r²SCAN run on Mo-Cr-Co-Ir compound MoCrCoIr (Pmmm, No. 47) finished: average net Bader charge per Mo atom = 0.59 e, average net Bader charge per Cr atom = 0.75 e, average net Bader charge per Co atom = -0.11 e, average net Bader charge per Ir atom = -1.23 e
r²SCAN run on NaPrO2 (sodium praseodymium oxide) (I4_1/amd, No. 141) finished: 5d orbital population per Pr atom (occupied states) = 1.3, VBM-referenced center of mass of the occupied Pr 5d partial DOS = -1.79 eV, 2p orbital population per O atom (occupied states) = 5.0, VBM-referenced center of mass of the occupied O 2p partial DOS = -1.22 eV
r²SCAN run on scheelite-type yttrium orthovanadate finished: average net Bader charge per Y atom = 2.32 e, average net Bader charge per V atom = 2.31 e, average net Bader charge per O atom = -1.16 e
r²SCAN run on YMg2Si2 (yttrium magnesium silicide) (I4/mmm, No. 139) finished: mean atomic volume = 20.1 A^3/atom
r2SCAN+rVV10 run on BaAcInS4 (barium actinium indium sulfide) (P2_1/m, No. 11) finished: magnitude of e²qQ/h at the In site = 87.2 MHz, highest pure quadrupole resonance frequency of indium = 14.4 MHz, main component Vzz of the EFG tensor at Ac = -22.9 ×10²¹ V/m², η of the EFG at Ac = 0.96
r2SCAN+rVV10 shifted to the HSE06 gap run on Sb2F7 (P2_1/m, No. 11) finished: long-wavelength index of refraction = 1.64, ε_inf = 2.70, real refractive index (589 nm) = 1.67, long-wavelength birefringence = 0.072, birefringence (λ = 589 nm) = 0.080, reciprocal dispersive power = 38
r2SCAN+rVV10 run on HgGe2Br4 (Cm, No. 8) finished: main component Vzz of the EFG tensor at Ge = 8.48 ×10²¹ V/m², η of the EFG at Ge = 0.62, magnitude of e²qQ/h at the Ge site = 40.2 MHz, highest pure quadrupole resonance frequency of germanium = 6.49 MHz
r2SCAN+U run on Mn4Ta2O9 (P-3c1) finished: ab-plane hole mass = 5.2 mₑ, hole effective mass along the c axis = 34 mₑ